DFT results

Hf$_{2}$SnSSe$_{5}$ (P3m1), -2% (0001) biaxial strain by r²SCAN+D3(BJ) -> hole conductivity effective mass (directional harmonic mean) 0.288 mₑ, strain energy 10.11 meV/atom, average in-plane stress (tensile positive) -3.276 GPa
C$_{10}$H$_{14}$N$_{4}$NiO$_{10}$ (P-1), 2 GPa by r²SCAN+rVV10 (remark: doubtful) -> hole conductivity effective mass (directional harmonic mean) 6.004 mₑ
Rb3NbO4 (I-42m) by PBEsol -> hole conductivity effective mass (directional harmonic mean) 3.443 mₑ, Hill-averaged shear modulus G$_{H}$ 8.91 GPa, aggregate Young's modulus Y (VRH) 24.42 GPa, single-crystal elastic constant C11 42.39 GPa, single-crystal elastic constant C12 24.71 GPa
CsCrSb2S7 (C2) by r2SCAN (remark: doubtful) -> hole conductivity effective mass (directional harmonic mean) 3.478 mₑ
H$_{3}$CdSCl$_{3}$ (Pm) by rev-vdW-DF2 (remark: doubtful) -> hole conductivity effective mass (directional harmonic mean) 0.611 mₑ
SrPb$_{2}$SnTe$_{3}$S (Pm), +2% [100] uniaxial strain by r2SCAN (remark: doubtful) -> hole conductivity effective mass (directional harmonic mean) 0.160 mₑ
C25H23NS (C2) by PBEsol+D3 (remark: doubtful) -> hole conductivity effective mass (directional harmonic mean) 4.767 mₑ
InAl$_{3}$P$_{4}$ (P-4m2) by PBEsol+D3 -> hole conductivity effective mass (directional harmonic mean) 0.307 mₑ
C10H10Cl2HgN6O2 (P-1), at 6 GPa by r²SCAN+D3(BJ) -> hole conductivity effective mass (directional harmonic mean) 1.356 mₑ
half-Heusler TiPtGe, [001], [110] shear strain component = +1.2% by PBEsol -> hole conductivity effective mass (directional harmonic mean) 0.670 mₑ, strain energy 0.662 meV/atom, shear stress τ 1.025 GPa
C$_{2}$H$_{6}$N$_{10}$O$_{2}$ (P-1) by HLE16 (remark: doubtful) -> hole conductivity effective mass (directional harmonic mean) 7.419 mₑ
C$_{18}$H$_{14}$O$_{2}$S$_{2}$ (P-1), 4 GPa by OFR2 (remark: doubtful) -> hole conductivity effective mass (directional harmonic mean) 1.270 mₑ